Simulation summary

r2SCAN+U gives FeMoO4 (space group Cmmm, orthorhombic) a net moment per magnetic atom from an unconstrained noncollinear calculation of 0.00 μ_B. r2SCAN+U gives MnSc2O4 (space group Fd-3m) a net moment per magnetic atom from an unconstrained noncollinear calculation of 0.00 μ_B. r2SCAN+U+rVV10 gives Cu3FeGaRh3O9 (space group P3m1, trigonal) a net moment per magnetic atom from an unconstrained noncollinear calculation of 0.00 μ_B. r2SCAN+U predicts that TiV2O4 (space group Ama2, orthorhombic) has a net moment per magnetic atom from an unconstrained noncollinear calculation of 0.00 μ_B.